Calculated properties

| formula | space group | system | theory | remark | result | experiment |
|---|---|---|---|---|---|---|
| TaTiSb | P4/nmm | - | LDA | - | density of states within about 0.2 eV of the Fermi level 0.722 states/eV per atom | - |
| Zr2VC3 | I4/mmm | - | r²SCAN | - | density of states within about 0.2 eV of the Fermi level 0.376 states/eV per atom; Drude plasma energy (mean over directions) 4.314 eV; Drude plasma energy (in the basal plane) 4.136 eV; Drude plasma energy (along c) 4.649 eV; resistivity times mean free path, ρλ (mean over directions) 13.14 10⁻¹⁶ Ω m²; resistivity times mean free path, ρλ (in the basal plane) 13.59 10⁻¹⁶ Ω m² | - |
| MoCu3 | Pm-3m | constrained to the MoZn3 lattice | r²SCAN | - | density of states within about 0.2 eV of the Fermi level 1.046 states/eV per atom; mean Fermi velocity 2.169 10⁵ m/s; spin polarisation near the Fermi level -71.65 %; largest spin moment on one atom 1.679 μB | - |
| ScTiSi | P4/nmm | - | r²SCAN | - | density of states within about 0.2 eV of the Fermi level 0.759 states/eV per atom; Drude plasma energy (mean over directions) 2.652 eV; Drude plasma energy (in the basal plane) 2.985 eV; Drude plasma energy (along c) 1.813 eV; resistivity times mean free path, ρλ (mean over directions) 20.26 10⁻¹⁶ Ω m²; resistivity times mean free path, ρλ (in the basal plane) 16.10 10⁻¹⁶ Ω m² | - |
| ZnPbBi2 | I-42d | - | HSE06 | - | density of states within about 0.2 eV of the Fermi level 0.102 states/eV per atom | - |
| PdAg8 | I4/mmm | - | LDA+SOC | - | density of states within about 0.2 eV of the Fermi level 0.267 states/eV per atom | - |
| Sc2Al3Ge | R-3m | - | HSE06 | - | density of states within about 0.2 eV of the Fermi level 0.251 states/eV per atom; shear modulus (Hill average) 72.86 GPa; Young's modulus (Hill average) 174.1 GPa; elastic constant C11 189.3 GPa; elastic constant C12 49.52 GPa; elastic constant C13 48.73 GPa | - |
| Zr2CdN | Cmcm | - | r²SCAN | - | density of states within about 0.2 eV of the Fermi level 0.466 states/eV per atom | - |
| WGe2 | I4/mmm | +1% uniaxial strain along [110], other dimensions held | PBEsol | - | density of states within about 0.2 eV of the Fermi level 0.285 states/eV per atom; mean Fermi velocity 4.508 10⁵ m/s; energy relative to the unstrained cell 1.916 meV/atom; uniaxial stress, positive in tension 4.062 GPa | - |
| NbTiMn4 | F-43m | - | mBEEF | doubtful | density of states within about 0.2 eV of the Fermi level 0.560 states/eV per atom; spin polarisation near the Fermi level 29.55 %; largest spin moment on one atom 1.938 μB | - |
| TaIrPtNi | I-4m2 | - | HSE06 | - | density of states within about 0.2 eV of the Fermi level 0.429 states/eV per atom; mean Fermi velocity 5.244 10⁵ m/s | - |
| Mo3CuAl2 | P2/m | - | HSE06 | - | density of states within about 0.2 eV of the Fermi level 0.423 states/eV per atom | - |
| WAlO4 | Cmmm | (010) biaxial strain, ε∥ = +3.6%, ε⊥ = 0 | PBEsol | - | density of states within about 0.2 eV of the Fermi level 0.244 states/eV per atom; energy relative to the unstrained cell 48.53 meV/atom; mean in-plane stress, positive in tension 19.86 GPa | - |
| RuCo4Al5 | P4/mmm | - | HSE06 | - | density of states within about 0.2 eV of the Fermi level 0.166 states/eV per atom | - |
| Cd4SnTe5 | I4/mmm | - | HSE06 | - | density of states within about 0.2 eV of the Fermi level 0.195 states/eV per atom | - |
| L10 AuCu | P4/mmm | - | HSE06 | - | density of states within about 0.2 eV of the Fermi level 0.188 states/eV per atom; mean Fermi velocity 13.34 10⁵ m/s | - |
| ScPdP | P-62m | - | vdW-DF-C09 | - | density of states within about 0.2 eV of the Fermi level 0.199 states/eV per atom | - |
| Ti2ZnGe3 | Amm2 | -2% (100) biaxial strain | HSE12s | - | density of states within about 0.2 eV of the Fermi level 0.354 states/eV per atom; energy relative to the unstrained cell 9.228 meV/atom; mean in-plane stress, positive in tension -4.973 GPa | - |
| BaGd2O3 | P-3m1 | - | LDA+U | not the ground state | density of states within about 0.2 eV of the Fermi level 0.344 states/eV per atom; spin polarisation near the Fermi level -1.48 %; largest spin moment on one atom 6.896 μB | - |
| WAs2 (tungsten diarsenide) | C2/m | -1% (001) biaxial strain | SCAN | - | density of states within about 0.2 eV of the Fermi level 0.307 states/eV per atom | - |
| karelianite (vanadium sesquioxide) | - | -1% (10-10) biaxial strain | PBEsol | - | density of states within about 0.2 eV of the Fermi level 0.324 states/eV per atom; spin polarisation near the Fermi level 31.23 %; largest spin moment on one atom 0.854 μB; energy relative to the unstrained cell 2.454 meV/atom; mean in-plane stress, positive in tension -4.065 GPa | unstrained V2O3 (R-3c): ordered moment = 1.2 μB (for V) |
| Sc2TeS | P6_3/mmc | - | WC | - | density of states within about 0.2 eV of the Fermi level 0.324 states/eV per atom | - |
| Nb5Ag | Cmmm | [100] axis strained uniaxially by +3% | PBEsol | - | density of states within about 0.2 eV of the Fermi level 0.947 states/eV per atom; energy relative to the unstrained cell 7.800 meV/atom; uniaxial stress, positive in tension 4.562 GPa | - |
| Y3AgZn2 | P4/mmm | - | AM05 | - | density of states within about 0.2 eV of the Fermi level 0.961 states/eV per atom | - |